At the binary-encounter-Bethe (BEB) theory on G0W0 levels//ωB97X-D3(BJ) level, gaseous WF4(NH2) (name: amidotetrafluorotungsten) (remark: not checked against measurements) shows an electron-impact total ionization cross section (TICS) at 10 eV of 0.0626 Å², an electron-impact total ionization cross section (TICS) at 12 eV of 0.171 Å², an electron-impact total ionization cross section (TICS) at 15 eV of 0.561 Å², an electron-impact total ionization cross section (TICS) at 20 eV of 2.45 Å², an electron-impact total ionization cross section (TICS) at 30 eV of 6.02 Å² and an electron-impact total ionization cross section (TICS) at 50 eV of 9.66 Å².
According to HSE06//r2SCAN+rVV10, the (1-102) surface of α-Al2O3 with 6.6 HF per nm² adsorbed on the clean surface (1.22 nm² cell) has a HOMO level of the slab's upper half relative to vacuum of -9.52 eV and an E_CBM − E_vac for the slab's top half of -2.55 eV.
At the r2SCAN with HSE06 band edges level, the Ag interstitial (Ag_i) in orthorhombic tantalum(V) nitride (Ta3N5) [#63] (remark: a lower state may be missing) shows a no-phonon line energy for electron trapping by the defect in charge state +3 of 1.94 eV, a dFC (electron capture, initial charge state +3) of 0.42 eV, a mean phonon energy of the q → q − 1 electron-capture transition with q = +3 of 51 meV, a lower limit on the Huang–Rhys factor for electron capture by a center of charge +3 of 8.2, a classical electron capture barrier ΔEb (initial charge +3) of 1.40 eV and a photoluminescence linewidth at 300 K for recombination of a conduction-band electron with the defect in charge state +3 of 0.39 eV.
According to PBEsol, cubic platinum dialuminide (PtAl2) [#225] (fluorite-type structure, in shear on (111) along [11-2], other stresses relaxed) has a true shear stress at a shear strain of 1.4% of 0.55 GPa, a true shear stress at a shear strain of 3.5% of 1.41 GPa, a true shear stress at a shear strain of 7% of 3.01 GPa, a true shear stress at a shear strain of 10.5% of 4.81 GPa and a true shear stress at a shear strain of 14% of 6.23 GPa.
According to RPBE//rev-vdW-DF2, AlH(CH3)2 adsorbed on the Cl-precovered Al-terminated θ-CuAl2(001) surface (9.6 Cl atoms/nm²) (1.46 nm² cell) (remark: the same calculation in rev-vdW-DF2 missed its lab check on clean surfaces; the surface itself rearranges; the layer rearranges into a higher form than its reference, and a lower one may exist; the layer has a lower arrangement that the search missed; may include a further rebuilding of the surface) has an adsorbate binding energy (negative = attractive) of -0.37 eV.
According to r²SCAN, a freestanding (110) thin film (t = 0.85 nm) of cubic purple plague (AuAl2) [#225] (4 atomic layers) (remark: not checked against measurements) has an E − E_bulk per atom at 0 K of 0.361 eV/atom and a surface excess energy based on nominal area at 0 K of 1.36 J/m².
At the r²SCAN level, an additional germanium atom in the amorphous AlN matrix (charge +2, Fermi level at mid-gap, mean over cells' lowest sites) (remark: not checked against measurements; a learned potential made the glass) shows a solution energy with respect to elemental bulk Ge of 2.42 eV and a solution energy (atomic Ge reference) of -1.46 eV.
According to DD-PBE0 + transition-state theory with r2SCAN prefactors, a-In-Ga-Zn-O (In:Ga:Zn = 1:4:1) containing an H_i defect (remark: a learned potential made the glass; the activation energy is too high, to judge by measurements) has a sample-to-sample standard deviation of the diffusion activation energy, charge +1, 100–400 °C of 0.13 eV.
According to HSE06, Zn replacing Hf near the interface of an amorphous HfO2 layer on amorphous InGaZn4O7 (1.0 Å into the amorphous HfO2 from interface 2, at a site bonded to 7 O) (remark: one site in one model; involves a charge at which the stack's own anions bond to each other; not converged with the cell's size; this method missed its lab check) has a spacing of the (q/q−1) and (q+1/q) charge transition levels, U_eff = ε(q/q−1) − ε(q+1/q), at q = -1 of -0.84 eV.
At the r2SCAN + harmonic transition-state theory level, an O vacancy near the interface of HfO2 on Ga-terminated GaAs(001) (0.1 Å into the GaAs from interface 1, the upper cation-terminated (001) face of GaAs against HfO2, total charge +1, reaction: H in the O vacancy → the vacancy + H on a nearby anion) (remark: one path at one site in one model; only H's modes are counted; no tunnelling; not checked against measurements) shows a forward H/D kinetic isotope effect at 125 °C of 1.8, a forward H/D kinetic isotope effect at 400 °C of 1.6, a KIE (kH/kD) of the reverse reaction at 125 °C of 5.0 and a KIE (kH/kD) of the reverse reaction at 400 °C of 2.7.
At the r²SCAN level, GaAs (F-43m) with Sb on 3.12% of the As sites (6.9×10²⁰ cm⁻³) (periodic array of neutral dopants, at the undoped r2SCAN lattice, no spin-orbit coupling) (remark: not checked against measurements) shows a valence-band shift ΔEv relative to the undoped crystal, aligned at the host cores of 0.042 eV, a spectral weight PKm(k) of the valence band edge state of 98 %, a Sb share of the VB edge of 5.7 %, a CBM shift upon doping, with host-core alignment of 0.032 eV, a Bloch spectral weight of the CB edge of 94 % and a Sb share of the CB edge of 0.6 %.
At the r²SCAN level, Si replacing Ga near the interface of an amorphous SiO2 layer on amorphous InGaZnO4 (1.8 Å into the amorphous InGaZnO4 from interface 2, at a site bonded to 5 O, Fermi level at the VBM of amorphous InGaZnO4, against Si and α-Ga) (remark: one site in one model; not converged with the cell's size; not checked against measurements) shows a formation energy (q = +1) of -3.14 eV.